formula & space group & functional & computed offset of the absorption onset above the band gap [eV] & photon energy at which the direct absorption coefficient reaches 10 μm⁻¹ [eV] & α at 589 nm (direct transitions only) [per μm] & maximum theoretical PV efficiency for a 0.5-micrometer-thick absorber (direct absorption only) [%] \\
\hline
SrAgScTe3 & C2/m & r2SCAN+rVV10 shifted to the HSE06 gap & 0.70 & 2.14 & 9.0 & 15.5 \\
MgV$_4$O$_8$ & Cm, No. 8 & r2SCAN+U shifted to the HSE06 gap & 0.48 & 1.90 & 19 & 19.0 \\